Simulation summary

| Formula | Space group | Theory | Result | experiment |
|---|---|---|---|---|
| YOs<sub>4</sub>Sb<sub>12</sub> | No. 204 | DFT (r2SCAN) | density 9.37 g/cm³; energy above competing phases 35 meV/atom; cohesive energy 4.12 eV/atom; states at Fermi level 0.61 per eV per atom | - |
| Os4PtBe3 | P4/mmm | DFT (r2SCAN) | density 17.36 g/cm³; energy above competing phases 47 meV/atom; cohesive energy 6.47 eV/atom; states at Fermi level 0.49 per eV per atom | - |
| Na2CaTiO4 | I-42m | DFT (r2SCAN) | density 2.68 g/cm³; energy above competing phases 83 meV/atom; cohesive energy 5.25 eV/atom | - |
| PbMnTeI<sub>2</sub> | No. 156 | r2SCAN+rVV10 | density 6.26 g/cm³; energy above competing phases 50 meV/atom; cohesive energy 3.03 eV/atom | - |
| NdVO4 | I41/amd | DFT (r2SCAN) | density 4.93 g/cm³; energy above competing phases -252 meV/atom | - |
| PbCuSF | No. 129 | r2SCAN+rVV10 | density 7.95 g/cm³; energy above competing phases 6 meV/atom; cohesive energy 4.02 eV/atom | - |
| La6Ge2I5Br2 | C2/m | r2SCAN+rVV10 | density 5.37 g/cm³; energy above competing phases 40 meV/atom; cohesive energy 4.51 eV/atom; states at Fermi level 0.31 per eV per atom | - |
| SbSeBr | No. 216 | r2SCAN+rVV10 | density 4.98 g/cm³; energy above competing phases 43 meV/atom; cohesive energy 2.78 eV/atom | SbSeBr (Pnma): density = 5.57 g/cm³ (298 K, X-ray) |
| CaAl2Te4 | R-3m | r2SCAN+rVV10 | density 4.37 g/cm³; energy above competing phases 73 meV/atom; cohesive energy 3.67 eV/atom | - |
| SrCoO<sub>2</sub> | No. 65 | DFT (r2SCAN) | density 5.63 g/cm³; cohesive energy 5.11 eV/atom | - |
| CuInSi<sub>4</sub>As<sub>4</sub> | No. 13 | hybrid DFT (HSE06) | density 4.45 g/cm³; energy above competing phases 75 meV/atom | - |
| LiCu4As | Cmcm | r2SCAN+rVV10 | density 7.11 g/cm³; cohesive energy 3.72 eV/atom; states at Fermi level 0.344 per eV per atom | - |